{"compound": "Li3Y2NpS6", "space_group": "C2/m", "method": "r2SCAN", "electron density of states mass [m_e]": 1.2, "effective density of conduction states at 300 K [per cm³]": 3.4e+19, "distance to the next conduction band of its spin [eV]": 0.44, "hole mass [m_e]": 6.1, "hole density of states mass [m_e]": 7.9, "effective density of valence states at 300 K [per cm³]": 5.6e+20}
{"compound": "Fe5P6TeO24", "space_group": "P1", "method": "r²SCAN+U", "electron density of states mass [m_e]": 1.5, "effective density of conduction states at 300 K [per cm³]": 4.6e+19, "distance to the next conduction band of its spin [eV]": 1.43, "distance to the conduction bottom of the other spin [eV]": 1.58, "hole density of states mass [m_e]": 17, "effective density of valence states at 300 K [per cm³]": 1.8e+21}
{"compound": "F10 Nb1 Sb1", "space_group": "P-1", "method": "r²SCAN+rVV10", "electron density of states mass [m_e]": 15, "effective density of conduction states at 300 K [per cm³]": 1.5e+21, "distance to the next conduction band [eV]": 0.01, "hole mass [m_e]": 33, "hole density of states mass [m_e]": 18, "effective density of valence states at 300 K [per cm³]": 1.9e+21}
{"compound": "Ca1 Ni4 O8", "space_group": "R-3m", "method": "r²SCAN+U", "electron density of states mass [m_e]": 5.2, "effective density of conduction states at 300 K [per cm³]": 3e+20, "distance to the next conduction band of its spin [eV]": 0.01, "hole mass [m_e]": 3.5, "hole density of states mass [m_e]": 6.6, "effective density of valence states at 300 K [per cm³]": 4.3e+20}
{"compound": "Ga1 In3 Na4 S8", "space_group": "R-3m", "method": "r2SCAN", "electron density of states mass [m_e]": 0.40, "effective density of conduction states at 300 K [per cm³]": 6.3e+18, "distance to the next conduction band [eV]": 0.39, "hole mass [m_e]": 0.90, "hole density of states mass [m_e]": 5.6, "effective density of valence states at 300 K [per cm³]": 3.3e+20}
{"compound": "Fe1 K1 Mn3 O8", "space_group": "Cm", "method": "r²SCAN+U", "electron density of states mass [m_e]": 6.9, "effective density of conduction states at 300 K [per cm³]": 4.6e+20, "distance to the next conduction band of its spin [eV]": 0.04, "hole mass [m_e]": 6.6, "hole density of states mass [m_e]": 8.6, "effective density of valence states at 300 K [per cm³]": 6.4e+20}
{"compound": "CrP2O6", "space_group": "C2/c", "method": "r²SCAN+U", "electron density of states mass [m_e]": 18, "effective density of conduction states at 300 K [per cm³]": 1.9e+21, "distance to the next conduction band of its spin [eV]": 0.00, "hole mass [m_e]": 22, "hole density of states mass [m_e]": 17, "effective density of valence states at 300 K [per cm³]": 1.7e+21}
{"compound": "Na2NbBr6", "space_group": "R-3", "method": "r²SCAN+rVV10", "electron density of states mass [m_e]": 3.7, "effective density of conduction states at 300 K [per cm³]": 1.8e+20, "distance to the next conduction band of its spin [eV]": 0.00, "distance to the conduction bottom of the other spin [eV]": 0.50, "hole mass [m_e]": 4.1, "hole density of states mass [m_e]": 6.0}
{"compound": "F4 Rb1 Rh1", "space_group": "C2/c", "method": "r2SCAN", "electron density of states mass [m_e]": 5.8, "effective density of conduction states at 300 K [per cm³]": 3.5e+20, "distance to the next conduction band [eV]": 0.83, "hole mass [m_e]": 6.8, "hole density of states mass [m_e]": 16, "effective density of valence states at 300 K [per cm³]": 1.6e+21}
{"compound": "C15H16F3NO4", "space_group": "P-1", "method": "r²SCAN+rVV10", "electron density of states mass [m_e]": 4.3, "effective density of conduction states at 300 K [per cm³]": 2.2e+20, "distance to the next conduction band [eV]": 0.37, "hole mass [m_e]": 4.6, "hole density of states mass [m_e]": 4.8, "effective density of valence states at 300 K [per cm³]": 2.7e+20}
{"compound": "CsK5Ru2O9", "space_group": "Pnma", "method": "r2SCAN", "electron density of states mass [m_e]": 22, "effective density of conduction states at 300 K [per cm³]": 2.6e+21, "distance to the next conduction band of its spin [eV]": 0.00, "hole density of states mass [m_e]": 24, "effective density of valence states at 300 K [per cm³]": 3e+21, "distance to the next valence band of its spin [eV]": 0.00}
{"compound": "GdBe2B4O8(BO3)", "space_group": "Pna21", "method": "r2SCAN", "electron density of states mass [m_e]": 47, "effective density of conduction states at 300 K [per cm³]": 8e+21, "distance to the next conduction band of its spin [eV]": 0.00, "distance to the conduction bottom of the other spin [eV]": 1.12, "hole mass [m_e]": 8.1, "hole density of states mass [m_e]": 10}
{"compound": "Cu3 Sb4 Tb3", "space_group": "I-43d", "method": "r2SCAN", "electron density of states mass [m_e]": 0.40, "effective density of conduction states at 300 K [per cm³]": 6.4e+18, "distance to the next conduction band [eV]": 0.00, "hole mass [m_e]": 0.89, "hole density of states mass [m_e]": 4.0, "effective density of valence states at 300 K [per cm³]": 2e+20}
{"compound": "F6 Ni1 Rb2 Tl1", "space_group": "R-3", "method": "r²SCAN+U", "electron density of states mass [m_e]": 1.0, "effective density of conduction states at 300 K [per cm³]": 2.5e+19, "distance to the next conduction band of its spin [eV]": 0.00, "hole mass [m_e]": 2.1, "hole density of states mass [m_e]": 3.2, "effective density of valence states at 300 K [per cm³]": 1.4e+20}
{"compound": "C32H30Ag2N4O8", "space_group": "P-1", "method": "r²SCAN+rVV10", "electron density of states mass [m_e]": 2.7, "effective density of conduction states at 300 K [per cm³]": 1.1e+20, "distance to the next conduction band [eV]": 0.22, "hole mass [m_e]": 7.7, "hole density of states mass [m_e]": 7.0, "effective density of valence states at 300 K [per cm³]": 4.6e+20}
{"compound": "Bi2 Cs5 Cu1", "space_group": "R-3m", "method": "r²SCAN+rVV10", "electron density of states mass [m_e]": 0.20, "effective density of conduction states at 300 K [per cm³]": 2.2e+18, "distance to the next conduction band [eV]": 0.69, "hole mass [m_e]": 1.1, "hole density of states mass [m_e]": 2.2, "effective density of valence states at 300 K [per cm³]": 8.5e+19}
{"compound": "Ca4 Mn1 O5", "space_group": "I4/m", "method": "r²SCAN+U", "electron density of states mass [m_e]": 1.7, "effective density of conduction states at 300 K [per cm³]": 5.5e+19, "distance to the next conduction band of its spin [eV]": 0.00, "hole mass [m_e]": 49, "hole density of states mass [m_e]": 23, "effective density of valence states at 300 K [per cm³]": 2.7e+21}
{"compound": "K3AlS3", "space_group": "C2/m", "method": "r²SCAN+rVV10", "electron density of states mass [m_e]": 0.39, "effective density of conduction states at 300 K [per cm³]": 6.2e+18, "distance to the next conduction band [eV]": 1.31, "hole mass [m_e]": 5.2, "hole density of states mass [m_e]": 4.6, "effective density of valence states at 300 K [per cm³]": 2.5e+20}
{"compound": "Al1 As1 O4", "space_group": "P2_1", "method": "r2SCAN", "electron density of states mass [m_e]": 0.55, "effective density of conduction states at 300 K [per cm³]": 1e+19, "distance to the next conduction band [eV]": 1.48, "hole mass [m_e]": 3.8, "hole density of states mass [m_e]": 7.7, "effective density of valence states at 300 K [per cm³]": 5.4e+20}
{"compound": "Na1 Nb3 O16 Te4", "space_group": "P2_1/m", "method": "r2SCAN", "electron density of states mass [m_e]": 4.7, "effective density of conduction states at 300 K [per cm³]": 2.6e+20, "distance to the next conduction band [eV]": 0.26, "hole mass [m_e]": 3.4, "hole density of states mass [m_e]": 3.3, "effective density of valence states at 300 K [per cm³]": 1.5e+20}
{"compound": "Ag1 F12 Fr2 Ga3", "space_group": "R-3m", "method": "r2SCAN", "electron density of states mass [m_e]": 0.47, "effective density of conduction states at 300 K [per cm³]": 8.2e+18, "distance to the next conduction band [eV]": 2.99, "hole density of states mass [m_e]": 38, "effective density of valence states at 300 K [per cm³]": 6e+21, "distance to the next valence band [eV]": 0.00}
{"compound": "Ag1 Br4 Cs1 Tl2", "space_group": "Cmcm", "method": "r²SCAN+rVV10", "electron density of states mass [m_e]": 1.7, "effective density of conduction states at 300 K [per cm³]": 5.4e+19, "distance to the next conduction band [eV]": 0.30, "hole mass [m_e]": 0.98, "hole density of states mass [m_e]": 1.0, "effective density of valence states at 300 K [per cm³]": 2.6e+19}
{"compound": "Hf1 S4 Sr2", "space_group": "P2_1/m", "method": "r²SCAN+rVV10", "electron density of states mass [m_e]": 0.68, "effective density of conduction states at 300 K [per cm³]": 1.4e+19, "distance to the next conduction band [eV]": 0.40, "hole mass [m_e]": 1.3, "hole density of states mass [m_e]": 2.3, "effective density of valence states at 300 K [per cm³]": 8.6e+19}
{"compound": "Cm2SeCl4", "space_group": "C2/c", "method": "r²SCAN+rVV10", "electron density of states mass [m_e]": 33, "effective density of conduction states at 300 K [per cm³]": 4.9e+21, "distance to the next conduction band of its spin [eV]": 0.00, "hole mass [m_e]": 2.0, "hole density of states mass [m_e]": 6.1, "effective density of valence states at 300 K [per cm³]": 3.8e+20}